Calculated properties

Compound & System & Theory & Remark & Minimum adsorbate–surface Cl–Ta distance [Å] & Minimum adsorbate–surface Si–Ta distance [Å] & Minimum adsorbate–surface H–Ta distance [Å] & d$_{max}$(Cl-Si) within the adsorbate [Å] & d$_{max}$(Si-H) within the adsorbate [Å] \\
\hline
SiH$_2$Cl$_2$ on the Si-terminated (10$\bar{1}$2) surface of TaSi$_2$ precovered with 17.7 Ta/nm² & periodic surface cell of 1.53 square nanometres & rev-vdW-DF2 & the surface itself rearranges; an adsorbed state may be short-lived; it may split as it lands; the layer has a lower arrangement that the search missed & 2.55 & 2.49 & 1.95 & 2.32 & 1.66 \\